{"compound": "Sc2BiSe", "space_group": "R-3m", "method": "DFT-r2SCAN", "density [g/cm³]": 6.66, "energy above competing phases [meV/atom]": 53, "cohesive energy [eV/atom]": 4.50, "states at Fermi level [per eV per atom]": 0.52}
{"compound": "TiNbTc2", "space_group": "Fm-3m", "method": "r2SCAN+rVV10", "density [g/cm³]": 9.15, "energy above competing phases [meV/atom]": -9, "cohesive energy [eV/atom]": 6.76, "states at Fermi level [per eV per atom]": 0.77}
{"compound": "tetragonal Zn5Se4S", "space_group": "I-4", "method": "DFT-r2SCAN", "density [g/cm³]": 5.08, "energy above competing phases [meV/atom]": 4, "cohesive energy [eV/atom]": 2.91}
{"compound": "orthorhombic Sn15Pt16Mg33", "space_group": "Fmm2", "system": "spin polarisation off", "method": "DFT-r2SCAN", "density [g/cm³]": 7.60, "cohesive energy [eV/atom]": 3.67, "states at Fermi level [per eV per atom]": 0.156}
{"compound": "monoclinic Ba2GeP2", "space_group": "P2_1/c", "method": "DFT-r2SCAN", "density [g/cm³]": 4.53, "energy above competing phases [meV/atom]": -26, "cohesive energy [eV/atom]": 4.00}
{"compound": "tetragonal WV2O6", "space_group": "P4_2/mnm", "method": "DFT-r2SCAN", "density [g/cm³]": 6.69, "energy above competing phases [meV/atom]": -20, "cohesive energy [eV/atom]": 6.36, "observed": "density = 6.64 g/cm³ (trirutile, powder, X-ray density)"}
{"compound": "SrZnGe", "space_group": "P63/mmc", "method": "DFT-r2SCAN", "density [g/cm³]": 5.11, "energy above competing phases [meV/atom]": -82, "cohesive energy [eV/atom]": 3.01, "states at Fermi level [per eV per atom]": 0.14}
{"compound": "rhombohedral MgSnO3 (magnesium metastannate)", "space_group": "R32", "method": "DFT-r2SCAN", "density [g/cm³]": 5.64, "energy above competing phases [meV/atom]": 22, "cohesive energy [eV/atom]": 4.99}
{"compound": "tetragonal SnS2 (stannic sulfide)", "space_group": "I-42d", "method": "r2SCAN+rVV10", "density [g/cm³]": 3.74, "energy above competing phases [meV/atom]": 108, "cohesive energy [eV/atom]": 3.62, "observed": "SnS2 (P-3m1): density = 4.5 g/cm³ (288 to 298 K), cohesive energy = 3.49 eV per atom (heats of formation)"}
{"compound": "orthorhombic TiCd2O4", "space_group": "Pbam", "method": "DFT-r2SCAN", "density [g/cm³]": 6.70, "energy above competing phases [meV/atom]": 50, "cohesive energy [eV/atom]": 4.73}
{"compound": "rhombohedral SrK4I6", "space_group": "R-3c", "method": "r2SCAN+rVV10", "density [g/cm³]": 3.53, "energy above competing phases [meV/atom]": 29, "cohesive energy [eV/atom]": 3.04}
{"compound": "triclinic MoSn3Ti16O40", "space_group": "P1", "method": "DFT-r2SCAN", "density [g/cm³]": 4.78, "energy above competing phases [meV/atom]": 33, "cohesive energy [eV/atom]": 6.41}